1. amorphous InGaZnO4 (a-InGaZnO4), O atom (of a hydroxyl; neighbours Ga at 1.98 Å (which has 5 O), In at 2.21 Å (5 O), In at 2.54 Å (6 O); H at 0.975 Å; 0.98 Å from the defect) at interstitial H (charge +1; as a hydroxyl; nearest metals Ga at 2.5 Å, In at 2.7 Å, In at 2.8 Å, Ga at 3.1 Å and In at 3.1 Å): HSE06 on r²SCAN geometries (remark: such values missed their lab check; a learned potential made the glass) quadrupole coupling C_Q of ¹⁷O -5.72 MHz, field-gradient asymmetry η 0.18